First-principles data

MgBeSi<sub>2</sub>P<sub>4</sub> (I-4), (100) slab, terminated by 2 P over MgBeSi<sub>2</sub> | r2SCAN | filled surface states above valence top: 0.51 eV | tensile surface stress averaged over directions: 1.2 N/m